Q: What does HSE06 give for the (010) face of Ag3Ni2PtO6 (C2/m, no. 12) (4.5 Å film) (remark: doubtful: it includes the strain energy of another functional's geometry)?
A: The surface energy per unit area is 0.79 J/m^2.

Q: What does r2SCAN+D4 give for Hg2Cd2SeTe3 (Pm, no. 6) (remark: doubtful: it includes the strain energy of another functional's geometry)?
A: The ΔEf is -0.37 eV per atom.